Simulation summary

Crystal	Space group	System	Functional	Remark	Formation enthalpy [eV]
monoclinic W$_4$NbS$_8$Se$_2$	Cm	neutral Va$_{S}$ center (site 1 of 8), 30-atom cell, from the pure elements	HSE06 hybrid DFT	doubtful: it includes the strain energy of another functional's geometry	3.30
Hf4AuZnC2	P-6m2	neutral Hf vacancy (site 1 of 2), 32-atom cell, from the pure elements	r2SCAN meta-GGA	-	4.82
triclinic SiO$_2$ (silicon(IV) oxide)	P1	neutral Va$_{O}$ center (site 2 of 8), 24-atom cell, O-rich	HSE06 hybrid DFT	doubtful: it includes the strain energy of another functional's geometry	5.84
orthorhombic Mo$_6$WTa$_5$	Immm	neutral O$_{i}$ center, 24-atom cell, from the pure elements	DFT (PBEsol)	-	-1.08
cubic CsB$_3$H$_3$	Fm-3m	neutral Va$_{Cs}$ center, 28-atom cell, from the pure elements	WC	doubtful: it includes the strain energy of another functional's geometry	4.22
triclinic Cu$_{11}$NiLa	P-1	neutral H$_{i}$ center, 26-atom cell, from the pure elements	r2SCAN+rVV10	doubtful: it includes the strain energy of another functional's geometry	0.01
triclinic TlSbSe$_2$	P1	neutral Va$_{Se}$ center (site 3 of 4), 32-atom cell, from the pure elements	r2SCAN meta-GGA	doubtful: it includes the strain energy of another functional's geometry	1.40
tetragonal BiSc$_4$Sb$_2$	I-42d	neutral Va$_{Sc}$ center, 28-atom cell, from the pure elements	PET-OMAD-S (machine-learned potential)	-	1.28